Computed values

crystal & symmetry & system & theory & remark & result & experimental value \\
\hline
TaS$_2$ & R$\bar{3}$m & freestanding sheet, thickness 1 layer & optB88-vdW & - & cleavage energy 0.5 J m⁻² & - \\
cubic diamond (C) & - & (111) face, H-passivated thin film, t = 6.2 Å & HSE06@PBE & - & calculated smallest direct gap 3.671 eV & bulk C (diamond, Fd-3m): smallest direct gap = 7.3 eV (298 K) \\
Sr2F3Cl & R3m & - & PBEsol+D3(BJ) & without LO-TO splitting & highest Γ-point phonon frequency 341 1/cm & - \\
ZrTiSiGe & P21/m & - & PET-OMat-S (machine-learned potential) & - & volume per atom 17 Å3/atom & - \\